[HSE06] near-interfacial O_i defect in an a-ZrO2/a-Al2O3 stack, inside the amorphous ZrO2 film, 2.7 Å off interface 1, +2 state bonded to 1 aluminum and 1 oxygen, -2 state bonded to 3 aluminum (remark: one site in one model; includes a wider rearrangement of the stack; the defect moves or rebonds away from this site; not converged with the cell's size; its depth differs with its charge; this method missed its lab check): thermodynamic charge-state transition energy (0/-2) measured from the valence band top of amorphous ZrO2 = 1.76 eV, trap depth below the conduction band of amorphous ZrO2, 0/-2 transition = 3.30 eV, thermodynamic charge-state transition energy (0/-2) measured from the valence band top of amorphous Al2O3 = 1.81 eV, trap depth below the conduction band of amorphous Al2O3, 0/-2 transition = 3.63 eV
[HSE06] an O vacancy with added 2 H near the interface of amorphous ZrO2 on amorphous SiO2, 0.3 Å into the amorphous ZrO2 from interface 1 (remark: one site in one model; a metastable level; the glass itself may hold the carrier; this method missed its lab check): thermodynamic charge-state transition energy (+2/+1) measured from the valence band top of amorphous ZrO2 = 4.38 eV, thermodynamic charge-state transition energy (0/-1) measured from the valence band top of amorphous ZrO2 = 4.59 eV, thermodynamic charge-state transition energy (-1/-2) measured from the valence band top of amorphous ZrO2 = 4.30 eV